Computed values

cinnabar-phase cadmium telluride, (101̄0) plane strained biaxially by +1.5% by PBE → energy relative to the unstrained cell 2.642 meV/atom, mean in-plane stress, positive in tension 0.928 GPa
ordered Mg₀.₅Zn₀.₅Se [R3m, #160], ε_[112̄0] = +1.5%, uniaxial by HSE06@PBE → theoretical band gap 2.57 eV
Bi₂MnSe₂Te₂ [R3m, #160], (0001) plane strained biaxially by +1% by PBE+D3(BJ) → largest spin moment on one atom 4.221 μB, energy relative to the unstrained cell 1.281 meV/atom, mean in-plane stress, positive in tension 0.754 GPa
Hf₄Zn₃SnO₁₂ [Im3̄, #204] by HSE06 → theoretical band gap 4.79 eV
CSi₃ [P3m1, #156], +2.4% biaxial (0001) strain at constant perpendicular cell length by PBE → density of states within about 0.2 eV of the Fermi level 0.112 states/eV per atom, energy relative to the unstrained cell 12.69 meV/atom, mean in-plane stress, positive in tension 5.607 GPa
ordered MoS₁.₅Se₀.₅ [P3m1, #156] by optB86b-vdW (remark: doubtful: it includes the strain energy of another functional's geometry) → formation energy -0.95 eV/atom
wurtzite boron arsenide [P6₃mc, #186] by PET-OMat-S+D3(BJ) (machine-learned potential) → formation energy -0.01 eV/atom
GaBAsSb [P3m1, #156] by PBEsol → density of states within about 0.4 eV of the Fermi level 0.109 states/eV per atom
BYNO [Fm3̄m, #225] by PBEsol (remark: doubtful) → electron effective mass 0.66 m_e
Al₂LaYO₆ [P2₁/c, #14], in the unit cell of YLuAl₂O₆ by r2SCAN → mean distance to the nearest neighbour 1.823 Å, mean distance from the La site to its 4 nearest neighbours 2.298 Å
Li4Na2HgPb [P4/mmm] by PBEsol → volume 20.7 Å³/atom
ordered Hf₀.₅Zr₀.₅PF, two-dimensional (2D) nanosheet by PBEsol (remark: doubtful) → electron affinity 5.04 eV
Si₃Ge₂Sn [P3m1, #156], ε_[11̄00] = +0.75%, uniaxial by PET-MAD-S 1.6 (machine-learned potential) → volume 23.4 Å³/atom
Ni₃Pd₂ [C2/m, #12], moments aligned ferromagnetically by PBE → density of states within about 0.4 eV of the Fermi level 1.499 states/eV per atom, spin polarisation near the Fermi level -65.59 %, largest spin moment on one atom 0.784 μB
PtVGeSi [Pm] by PBEsol → density of states within about 0.2 eV of the Fermi level 0.630 states/eV per atom
InAuCs₂Br₆ [Fm3̄m, #225], at 1.5 GPa by PBEsol → volume 31.2 Å³/atom